{"formula": "amorphous In-Ga-Zn oxide (In:Ga:Zn = 3:1:1)", "case": "In atom (bonded to 6 O; 3.34 Å from the defect) at interstitial H (charge +1; as a hydroxyl; nearest metals In at 2.4 Å, In at 2.5 Å, In at 2.6 Å, Ga at 3.1 Å and In at 3.1 Å)", "xc": "r2SCAN", "remark": "not checked against measurements; a learned potential made the glass; without the cell's charged background, about 0.2 eV higher per unit of positive charge; with the core hole its sign may differ", "ΔE_B(In 1s, initial state) with respect to the pristine-film In average [eV]": -0.14, "initial-state indium 1s core-electron binding energy minus that of the same atom without the defect [eV]": 0.08}
{"formula": "reduced-density amorphous InGaZnO4 (ρ = 4.75 g cm⁻³)", "case": "In atom (bonded to 5 O; 3.77 Å from the defect) at an O vacancy (charge 0; the missing O was bonded to 2 In and 1 Ga; nearest metals In at 1.7 Å, Ga at 1.7 Å, In at 1.8 Å, Zn at 3.4 Å and In at 3.8 Å)", "xc": "r2SCAN", "remark": "not checked against measurements; a learned potential made the glass; with the core hole its sign may differ", "ΔE_B(In 1s, initial state) with respect to the pristine-film In average [eV]": -0.14, "initial-state indium 1s core-electron binding energy minus that of the same atom without the defect [eV]": 0.02}